At the PET-OMAD-S (machine-learned potential) level, orthorhombic Mg1 O4 Ti2 (Cmcm) ((001) plane strained biaxially by +3%, remaining dimensions unchanged) shows a strain energy of 23.87 meV per atom and a mean biaxial stress (tension positive) of 12.31 GPa. At the MACE-MPA-0 (machine-learned potential) level, orthorhombic Co1 Hf1 Si1 (Pnma) (ε_biax = +2% in the (010) plane) shows a strain energy of 8.433 meV per atom and a mean biaxial stress (tension positive) of 4.478 GPa.